First-principles data

According to DFT-r2SCAN, tetragonal Zr₃Zn₂ in P4/mmm has a shear modulus of 48.7 GPa, a Young's modulus of elasticity of 127 GPa, a Poisson ratio of 0.30, a volumetric mass density of 6.91 g cm⁻³, a modulus of hydrostatic compression of 108 GPa and a universal anisotropy factor AU of 1.3. Measurements on Zr3Zn2 (P42/mnm) find a density of 6.6 g/cm³ (single crystal).